First-principles data

Compound & Space group & Case & Method & Result & experimental value \\
\hline
tetragonal Ge2Si & I4_1/amd & - & HSE06@PBE & calculated band gap 1.0 eV & - \\
tetragonal CuLaCa2 & P4mm & silver incorporated on the copper sublattice, site fraction 1/8 & PBEsol & substitution energy -0.4 eV & - \\
tetragonal SiC & P4_2/mnm & - & HSE06 & mean electron mass 0.35 m_e & SiC (phase not stated): electron mass 0.6 m_e (mean value) \\
orthorhombic SnSi3CGe3 & Pmm2 & neutral carbon-site vacancy, calculated in a cell of 32 atoms & HSE06 & density of states within about 0.4 eV of the Fermi level 0.167 states/eV per atom & - \\